r²SCAN run on Mg₂Rh₅GaSi₂ (P4/mbm, No. 127) finished: Si 3p electron count per atom (filled states) = 2.8, Si 3p-band center vs. EF (occupied states) = -4.88 eV